Compound & Space group & Case & Theory & Remark & Isotropic ⁶⁹Ga hyperfine coupling a [MHz] & Axial ⁶⁹Ga hyperfine coupling b (A∥ = a + 2b) [MHz] \\
\hline
wurtzite gallium mononitride & P6$_{3}$mc & V$_{Ga}$-Zn$_{Ga}$ associate, charge -1, spin 3/2, about C1 symmetry, nucleus: Ga with 4 N at 1.93 to 1.95 Å, 5.16 Å from the atom with the most spin & HSE06 & the isotropic part lacks core polarization & -33.4 & 1.07 \\